First-principles data

DFT-r2SCAN predicts that Pd3Pb on β-Ga2O3(100) has an interface energy E_int of 1.38 J m-2.
DFT-r2SCAN gives the interface between erbium dihydride and c-BN(001) an interface energy E_int of 3.12 J m-2.
DFT-r2SCAN predicts that the interface between scandium monogermanide and boron phosphide (001) has an interface energy E_int of 0.74 J m-2.
DFT-r2SCAN gives the interface between ZrNi2Si2 and 6H-SiC(0001) an interface energy E_int of 1.44 J m-2.
DFT-r2SCAN gives the interface between dinickel silicide and aluminum antimonide (110) an interface energy E_int of 0.85 J m-2.
DFT-r2SCAN gives Ta2Se on ZnSe(001) an interface energy E_int of 0.12 J m-2.
DFT-r2SCAN predicts that the interface between zirconium carbide and germanium(111) has an interface energy E_int of 0.58 J m-2.
DFT-r2SCAN predicts that the interface between CaMg2 and silicon(111) has an interface energy E_int of 0.06 J m-2.
DFT-r2SCAN predicts that the interface between nickel antimonide and 4H-SiC(0001) has an interface energy E_int of 1.55 J m-2.
DFT-r2SCAN gives PtAl2 on H-terminated diamond(111) an interface energy E_int of 0.27 J m-2.
DFT-r2SCAN predicts that Pt3Ga on O-terminated diamond(001) has an interface energy E_int of -0.62 J m-2.
DFT-r2SCAN gives the interface between YRh2 and 6H-SiC(000-1) an interface energy E_int of 1.03 J m-2.
DFT-r2SCAN predicts that the interface between platinum digermanide and aluminum nitride (0001) has an interface energy E_int of 1.64 J m-2.
DFT-r2SCAN gives LaNi3 on AlN(10-10) an interface energy E_int of 1.53 J m-2.
DFT-r2SCAN gives the interface between Mo3S4 and H-terminated diamond(110) an interface energy E_int of -0.26 J m-2.
DFT-r2SCAN gives the interface between LaCu2 and CdZnTe2(001) an interface energy E_int of -0.98 J m-2.
DFT-r2SCAN predicts that Sb on AlSb(110) has an interface energy E_int of 0.49 J m-2.
DFT-r2SCAN gives the interface between RhSn and zinc sulfide (001) an interface energy E_int of 1.16 J m-2.
DFT-r2SCAN gives WSi2 on Si(001), with segregated In an interface energy E_int of 1.72 J m-2.
DFT-r2SCAN gives the interface between palladium and CdZnTe2(001) an interface energy E_int of 0.04 J m-2.
DFT-r2SCAN predicts that the interface between Cu3Se2 and diamond(111) has an interface energy E_int of 3.36 J m-2.
DFT-r2SCAN predicts that ZrMo2 on AlGaN2(0001) has an interface energy E_int of 0.50 J m-2.
DFT-r2SCAN gives the interface between rhodium silicide and indium arsenide (110) an interface energy E_int of 1.21 J m-2.
DFT-r2SCAN predicts that YGa2 on diamond(111) has an interface energy E_int of 3.20 J m-2.
DFT-r2SCAN predicts that Hf2Ni on c-BN(001) has an interface energy E_int of 2.66 J m-2.
DFT-r2SCAN predicts that the interface between titanium and 3C-SiC(110) has an interface energy E_int of 0.30 J m-2.
DFT-r2SCAN predicts that the interface between TaNi3 and aluminum nitride (0001) has an interface energy E_int of 2.48 J m-2.
DFT-r2SCAN predicts that InP3 on GaN(10-10) has an interface energy E_int of 1.41 J m-2.
DFT-r2SCAN predicts that the interface between VPd3 and gallium nitride (0001) has an interface energy E_int of 1.45 J m-2.
DFT-r2SCAN predicts that the interface between nickel monosilicide and silicon(111), with Pt segregation has an interface energy E_int of 0.65 J m-2.
DFT-r2SCAN gives the interface between TaRu and germanium(111) an interface energy E_int of 0.17 J m-2.
DFT-r2SCAN predicts that the interface between Ru2Si and silicon(001), with Ga segregation has an interface energy E_int of -0.19 J m-2.